First-principles data

At the r²SCAN level, Ge substituting for V in ScVO4 [C2/c] (1 in 4) shows a substitution energy of 4.76 eV.

At the r²SCAN level, Ga replacing Zn (Ga_Zn) in Cu7Zn [Fm-3m, No. 225] (substitution level 1/4) shows a substitution energy of -0.13 eV.

At the r2SCAN+D3(BJ) level, S replacing Se (S_Se) (site 1 of 2) in Y4ZnSe3 [I4/mmm, No. 139] (substitution level 1/12) shows a substitution energy of -0.51 eV.

At the HSE06 level, In replacing Bi (In_Bi) (site 1 of 2) in La8SnBi4Te3 [R-3m, No. 166] (substitution level 1/8) shows a substitution energy of 1.79 eV.

At the r²SCAN level, In replacing Sn (In_Sn) in Ta5VSn2 [P-4m2, No. 115] (substitution level 1/8) shows a substitution energy of 0.69 eV.

At the SevenNet-l3i5 (machine-learned potential) level, F replacing O (F_O) (site 8 of 9) in aluminium oxide (Al2O3) [Pm, No. 6] (substitution level 1/18) shows a substitution energy of 1.86 eV.

At the r²SCAN level, As replacing S (As_S) (site 1 of 2) in ordered AgGaS1.5Te0.5 [C2, No. 5] (substitution level 1/12) shows a substitution energy of 1.69 eV.

At the MACE-MPA-0 (machine-learned potential) level, N replacing O (N_O) (5-fold site) in lithium sodium carbonate (NaLiCO3) [P-62m, No. 189] (substitution level 1/18) shows a substitution energy of 4.34 eV.

At the r2SCAN+SOC level, Ag replacing Cu (Ag_Cu) (site 2 of 4) in Y3Cu8Ga [Cm, No. 8] (substitution level 1/24) (remark: doubtful: it includes the strain energy of another functional's geometry) shows a substitution energy of 0.20 eV.

At the HSE06 level, Te substituting for S in Sc4PSe2S [P2/m] (1 in 4) shows a substitution energy of 2.07 eV.

According to r²SCAN, Mg replacing Ag (Mg_Ag) in Rb2AgFeF6 [Fm-3m, No. 225] (substitution level 1/4) (remark: not the ground state; doubtful) has a substitution energy of -4.97 eV.

According to rMS-RPBEl, Sn replacing Si (Sn_Si) (site 2 of 3) in Y2RuIr3Si4 [P-4m2, No. 115] (substitution level 1/16) (remark: doubtful: it includes the strain energy of another functional's geometry) has a substitution energy of 1.44 eV.

At the r²SCAN level, Mn replacing Sn (Mn_Sn) in stannite CCdTS [I-42m, No. 121] (substitution level 1/4) shows a substitution energy of -0.55 eV.

At the PET-OMAD-S (machine-learned potential) level, Ge replacing Ga (Ge_Ga) in ordered Ga0.25Al0.75Sb [P3m1, No. 156] (substitution level 1/4) shows a substitution energy of 0.59 eV.

At the r²SCAN level, C replacing B (C_B) in Y2Ru2BSi2 [C2/m, No. 12] (substitution level 1/4) shows a substitution energy of 0.21 eV.

According to r2SCAN+rVV10, Co replacing Ir (Co_Ir) in Y4IrIn [F-43m, No. 216] (substitution level 1/4) has a substitution energy of 2.16 eV.

According to HSE06, vanadium replacing Se in magnesium selenate (MgSeO4) [I-4, No. 82] (substitution level 1/8) (remark: doubtful: it includes the strain energy of another functional's geometry) has a substitution energy of -3.67 eV.

At the TM level, vanadium replacing Ti in Ti2NbAl9 [I4/mmm, No. 139] (substitution level 1/8) (remark: doubtful: it includes the strain energy of another functional's geometry) shows a substitution energy of 0.49 eV.

According to SevenNet-l3i5 (machine-learned potential), Cd substituting for Zn in Zr4ZnInC2 [P-6m2] (1 in 4) has a substitution energy of 0.20 eV.

According to SevenNet-0 (machine-learned potential), Cu substituting for Ga (site 2 of 3) in Ga7Te10 [R32] (1 in 14) has a substitution energy of 0.74 eV.

According to r²SCAN, Ge replacing As (Ge_As) (site 3 of 3) in Al6As5Sb [P-4m2, No. 115] (substitution level 1/20) has a substitution energy of 2.12 eV.

According to r²SCAN, Mo replacing Cr (Mo_Cr) (6-fold site) in Cr3GaC2 [P6_3/mmc, No. 194] (substitution level 1/24) (remark: doubtful) has a substitution energy of -0.24 eV.

According to LDA, Mn substituting for Mg in orthorhombic MgSiN2 [Pna21] (1 in 8) (remark: doubtful: it includes the strain energy of another functional's geometry) has a substitution energy of 2.09 eV.

According to LDA, Se replacing As (Se_As) in ordered InP0.25As0.25Sb0.5 [P3m1, No. 156] (substitution level 1/4) (remark: doubtful: it includes the strain energy of another functional's geometry) has a substitution energy of -0.09 eV.

According to SOGGA, Au replacing Nb (Au_Nb) (5-fold site) in γ-Nb4N3 (substitution level 1/20) (remark: doubtful: it includes the strain energy of another functional's geometry) has a substitution energy of 3.94 eV.

At the r²SCAN level, Pb replacing Al (Pb_Al) (13-fold site) in Mn2FeAl3 [P4/mmm, No. 123] (substitution level 1/12) shows a substitution energy of 2.83 eV.

At the PBEsol level, Mo substituting for Mn (8-fold site) in MnFe5Ge3 [P-31m] (1 in 4) shows a substitution energy of 0.60 eV.

At the vdW-DF2 level, Cu substituting for Ru in YRu4P2 [P42/mnm] (1 in 16) (remark: doubtful: it includes the strain energy of another functional's geometry) shows a substitution energy of 0.39 eV.

According to LDA, As replacing Si (As_Si) in ZrCoSi [P4/nmm, No. 129] (substitution level 1/8) (remark: doubtful: it includes the strain energy of another functional's geometry) has a substitution energy of -0.33 eV.

According to r2SCAN+SOC, S replacing N (S_N) in Zr4RuN2 [Cmcm, No. 63] (substitution level 1/8) (remark: doubtful: it includes the strain energy of another functional's geometry) has a substitution energy of 0.88 eV.

At the SevenNet-l3i5 (machine-learned potential) level, Zn replacing Mn (Zn_Mn) in Mn2IrN [P-6m2, No. 187] (substitution level 1/18) shows a substitution energy of 0.72 eV.

At the r²SCAN level, P substituting for C (site 3 of 3) in TaNb5C6 [P-3m1] (1 in 24) shows a substitution energy of 1.33 eV.